formula	symmetry	case	functional	remark	result
Ba3Nb2TiO9	P-3m1	-	SG4	-	calculated electronic band gap 0.00 eV
PbCdBr2I2	C2/m	atomically thin sheet, 3 ML	HSE06+D3(BJ)	-	calculated electronic band gap 3.48 eV
La4AgGa	P4/mcc	-	DFT (PBEsol)	-	density of electronic states g(E) within roughly 0.4 eV on either side of the Fermi level 1.253 states/eV per atom
Hf2Ni2AlAs	I-42d	-	PET-OMat-S (machine-learned potential)	-	elastic constant C44 78.53 GPa; Γ-point frequency of the computational cell's topmost phonon branch 326.6 1/cm; Poisson's ratio (Voigt–Reuss–Hill average) 0.253; polycrystalline longitudinal elastic wave velocity vl 5.149 km/s; vt (polycrystal) 2.961 km/s; Debye temperature ΘD from the average sound velocity 381.5 K
Rh4InSe8	F-43m	-	DFT (r2SCAN)	-	formation energy -0.53 eV per atom
K3TcC4N4O2	P-1	neutral vacancy on the K sublattice (4-fold site), 28 atoms per supercell	DFT (LDA)	-	net spin magnetisation per cell 0.999 μB; largest on-site spin moment 0.338 μB
Cs2Au2SnS4	Fddd	neutral vacancy on the Au sublattice, relative to the pure elements, supercell of 36 atoms	DFT (r2SCAN)	-	defect formation energy 1.71 eV
Li6FeCl8	Fm-3m	-	PBEsol+U+SOC	doubtful: the average over energy may be far from the value at the Fermi level itself, and can even change the other way	density of electronic states g(E) within roughly 0.4 eV on either side of the Fermi level 0.187 states/eV per atom